First-principles data

crystal  space group  system  functional  remark  result
Ta5Ti3C8  C222, no. 21  Nb_{Ti} defect (site 2 of 2), 1 out of 6  hybrid DFT (HSE06)  -  substitution energy E_sub 0.9 eV
NbMo2Si6  C222  Hf substituting for Mo, 1 in 8  hybrid DFT (HSE06)  doubtful: it includes the strain energy of another functional's geometry  substitution energy E_sub 0.2 eV
TaNbCrFe  P4mm, no. 99  -  hybrid DFT (HSE06)  doubtful: it includes the strain energy of another functional's geometry  ΔEf 0.2 eV per atom
Sc3Ga  Pm-3m, no. 221  (311) surface, 7.8 Å slab  hybrid DFT (HSE06)  doubtful: it includes the strain energy of another functional's geometry  surface formation energy 1.3 J/m2
cotunnite-type CaH2  Pnma  -  DFT-PBEsol  -  CBM effective mass 0.70 m₀
Cu2CdGeTe4  I-42m, no. 121  -  TPSSh  doubtful  theoretical largest Eg near the Fermi energy 0.492 eV
IrIn2O6  Pnnm, no. 58  (001) surface, 13.1 Å slab  hybrid DFT (HSE06)  -  theoretical band gap Eg 0.0 eV
Au2InBSe4  I-4, no. 82  -  DFT (r2SCAN)  -  ΔEf -0.2 eV per atom
CoCu2  P2/m  (001) surface, 12.3 Å film  DFT-PBEsol  -  work function Φ 5.1 eV
SrHfO3 (strontium hafnium oxide)  R-3c, no. 167  Sr_{Hf}× defect, 40-atom simulation cell, with respect to the elemental phases  DFT (r2SCAN)  doubtful  E_f 9.6 eV
NbSi7C8  P-4m2, no. 115  V_{Nb}× defect, 64-atom simulation cell  hybrid DFT (HSE06)  -  mean density of states in a window of roughly ±0.4 eV centred on EF 0.122 states/eV per atom
Mg3CuAl3Ge2  P31m, no. 157  Bi_{Ge} defect, 1 out of 6  optB86b-vdW  doubtful: it includes the strain energy of another functional's geometry  substitution energy E_sub 1.0 eV
orthorhombic beryllium silicon nitride  Pna21, no. 33  Re_{Si} defect, 1 out of 8  hybrid DFT (HSE06)  doubtful: two programs disagree under PBEsol  substitution energy E_sub 6.7 eV
HP2-silicon(IV) sulfide  -  Ru_{Si} defect (site 1 of 3), 1 out of 12  OFR2  doubtful: it includes the strain energy of another functional's geometry  substitution energy E_sub 2.5 eV
Fe2Ir  Cmcm  (001) surface, 4.0 Å film  hybrid DFT (HSE06)  not the ground state  mean density of states in a window of roughly ±0.2 eV centred on EF 0.499 states/eV per atom; spin polarisation near the Fermi level -26.75 %; largest atomic spin magnetic moment 3.364 μ_B
Fe2CoPtB2  Fmm2  -  DFT (r2SCAN)  -  theoretical band gap Eg 0.0 eV
ZnWO4  P2/c  Sb substituting for Zn, 1 in 4  HISS  -  theoretical energy gap between occupied and unoccupied states 0.357 eV; total spin moment ms of the cell 1 μ_B; largest atomic spin magnetic moment 0.199 μ_B
TaMoReS6  -  V_{S}× defect (next to 1 Re and 2 Ta) in a sheet, 27-atom simulation cell  DFT-PBEsol  -  electron affinity 4.6 eV
Sc2AuAl3  R-3m  neutral Au-on-Sc antisite, 24-atom cell  HSEsol  -  mean density of states in a window of roughly ±0.4 eV centred on EF 0.495 states/eV per atom
BaMgAu  -  thin (101)-oriented layer, thickness ≈ 12 Å, indices referred to the ordered cell  DFT (r2SCAN)  -  mean density of states in a window of roughly ±0.2 eV centred on EF 0.742 states/eV per atom
SiP (silicon monophosphide)  -  As_{Si} defect in a sheet, 1 out of 32  DFT-PBEsol  -  work function Φ 4.6 eV
SrB2PtO6  R-3, no. 148  In_{B} defect, 1 out of 8  hybrid DFT (HSE06)  -  theoretical largest Eg near the Fermi energy 3.736 eV; theoretical energy gap between occupied and unoccupied states 3.736 eV
TiNbMn4  P-3m1  -  DFT (r2SCAN)  doubtful: the cells may be in different spin or electronic states, so their differences needn't come from the stated change  V/N 13 Å³/atom
WMo8  I4/mmm  neutral W-on-Mo antisite (next to 6 Mo and 2 W), 27-atom cell, W-rich  r2SCAN+SOC  doubtful: it includes the strain energy of another functional's geometry  E_f 0.0 eV